Computed values

r2SCAN predicts that an O atom (bonded to 2 In and 1 Ga; 3.99 Å from the defect) at an O vacancy (charge 0; the missing O was bonded to 2 In and 2 Ga; nearest metals Ga at 1.5 Å, In at 1.9 Å, In at 2.3 Å, Ga at 2.5 Å and Ga at 3.4 Å) in amorphous In-Ga mixed oxide with a molar In-to-Ga ratio of 1:2 (remark: such values missed their lab check; a learned potential made the glass) has a ¹⁷O quadrupolar coupling constant C_Q of 4.78 MHz and an EFG tensor asymmetry of 0.87.
r2SCAN with semicore states predicts that an O atom (bonded to 2 Ga and 1 Zn at 1.88 to 1.97 Å) in amorphous InGaZnO4 of low density (4.75 g/cm³) (defect-free, quenched sample 4) (remark: such values missed their lab check; a learned potential made the glass) has a ¹⁷O quadrupolar coupling constant C_Q of 4.21 MHz.
r2SCAN gives an O atom (bonded to 3 In; 3.73 Å from the defect) at interstitial H (charge -1; as a hydroxyl; nearest metals Zn at 2.1 Å, Zn at 2.3 Å, Ga at 2.3 Å, In at 2.7 Å and In at 3.0 Å) in amorphous In-Ga-Zn oxide (In:Ga:Zn = 2:1:1) (remark: such values missed their lab check; a learned potential made the glass; it may ionize in a larger cell; metals trap two of the electrons, and in HSE06 such forms are almost never as stable as charge +1) a ¹⁷O quadrupolar coupling constant C_Q of 4.13 MHz and an EFG tensor asymmetry of 0.18.
r2SCAN gives an O atom (bonded to 3 In and 1 Zn at 2.08 to 2.29 Å) in amorphous mixed oxide of indium, gallium and zinc in the atomic proportions 4:1:1 (defect-free, melt-quenched sample 3) (remark: such values missed their lab check; a learned potential made the glass) a ¹⁷O quadrupolar coupling constant C_Q of 3.06 MHz and an EFG tensor asymmetry of 0.32.
LAK on r2SCAN geometries gives an O atom (bonded to 2 In and 1 Ga; 2.51 Å from the defect) at interstitial H (charge -1; as H on metal; nearest metals In at 1.9 Å, In at 2.0 Å, In at 2.2 Å, Zn at 2.9 Å and In at 3.5 Å) in amorphous mixed oxide of indium, gallium and zinc in the atomic proportions 5:1:6 (remark: such values missed their lab check; a learned potential made the glass; usually not the lowest form at this charge; includes a lasting rearrangement of the glass) a ¹⁷O quadrupolar coupling constant C_Q of 4.23 MHz.
r2SCAN gives an O atom (bonded to 1 In and 3 Zn; 3.33 Å from the defect) at an O vacancy (charge 0; the missing O was bonded to 1 In and 3 Zn; nearest metals Zn at 1.7 Å, Zn at 1.8 Å, In at 2.0 Å, Zn at 2.4 Å and In at 3.3 Å) in amorphous In-Zn mixed oxide with a molar In-to-Zn ratio of 1:3 (remark: such values missed their lab check; a learned potential made the glass) a ¹⁷O quadrupolar coupling constant C_Q of 1.89 MHz and an EFG tensor asymmetry of 0.49.
r2SCAN gives an O atom (bonded to 4 In; 3.50 Å from the defect) at an O vacancy (charge +2; the missing O was bonded to 4 In; nearest metals In at 2.0 Å, In at 2.1 Å, In at 2.3 Å, In at 2.6 Å and In at 3.4 Å) in amorphous In-Zn mixed oxide with a molar In-to-Zn ratio of 2:1 (remark: such values missed their lab check; a learned potential made the glass) a ¹⁷O quadrupolar coupling constant C_Q of 1.30 MHz and an EFG tensor asymmetry of 0.43.
LAK on r2SCAN geometries predicts that an O atom (bonded to 3 In and 1 Ga; 3.41 Å from the defect) at interstitial H (charge -1; as H on metal; nearest metals Zn at 1.7 Å, In at 1.8 Å, Ga at 2.8 Å, In at 3.2 Å and Zn at 3.2 Å) in amorphous In-Ga-Zn oxide (In:Ga:Zn = 1:3:2) (remark: such values missed their lab check; a learned potential made the glass; the structure isn't a minimum in HSE06; usually not the lowest form at this charge) has a ¹⁷O quadrupolar coupling constant C_Q of -2.02 MHz.
HSE06 on r2SCAN geometries predicts that an O atom (bonded to 1 In, 1 Ga and 2 Zn; 3.42 Å from the defect) at interstitial H (charge +1; as a hydroxyl; nearest metals Zn at 2.3 Å, Ga at 2.4 Å, Ga at 2.7 Å, Zn at 2.8 Å and Zn at 3.2 Å) in amorphous mixed oxide of indium, gallium and zinc in the atomic proportions 1:1:4 (remark: such values missed their lab check; a learned potential made the glass; includes a lasting rearrangement of the glass) has a ¹⁷O quadrupolar coupling constant C_Q of -2.18 MHz.
LAK on r2SCAN geometries gives an O atom (bonded to 2 In and 1 Ga; to 2 In, 1 Ga and 1 Zn without the defect; 2.56 Å from the defect) at interstitial H (charge -1; as H on metal; nearest metals Ga at 1.8 Å, In at 2.0 Å, Zn at 2.4 Å, In at 2.5 Å and Ga at 2.8 Å) in amorphous In-Ga-Zn oxide (In:Ga:Zn = 3:2:1) (remark: such values missed their lab check; a learned potential made the glass; usually not the lowest form at this charge; includes a lasting rearrangement of the glass) a ¹⁷O quadrupolar coupling constant C_Q of 2.98 MHz.
r2SCAN with semicore states gives an O atom (bonded to 3 Ga at 1.84 to 1.89 Å) in Ga$_2$O$_3$ in the amorphous state (defect-free, melt-quenched sample 3) (remark: such values missed their lab check; a learned potential made the glass) a ¹⁷O quadrupolar coupling constant C_Q of 4.86 MHz.
HSE06 on r2SCAN geometries predicts that an O atom (bonded to 1 Ga and 3 Zn; 3.22 Å from the defect) at an O vacancy (charge 0; the missing O was bonded to 4 Zn; nearest metals Zn at 1.5 Å, Zn at 1.7 Å, Zn at 2.0 Å, Zn at 2.1 Å and Zn at 2.8 Å) in amorphous Ga-Zn mixed oxide with a molar Ga-to-Zn ratio of 1:5 (remark: such values missed their lab check; a learned potential made the glass) has a ¹⁷O quadrupolar coupling constant C_Q of -1.76 MHz.